AlN$_4$Sc$_2$Y in I$\bar{4}$m2 | r2SCAN | mean atomic volume: 11.7 Å³/atom
ordered W$_{0.75}$Mo$_{0.25}$S$_{1.5}$Se$_{0.5}$ in Imm2 | PBE+D3(BJ) | heat of formation: -0.86 eV per atom
ordered In$_{0.25}$Ga$_{0.75}$P in Cm | GLLB-SC | calculated energy gap: 2.11 eV
half-Heusler LuPtBi in F-43m | PBE | mean density of states in a window of roughly ±0.2 eV centred on E$_F$: 0.080 states/eV per atom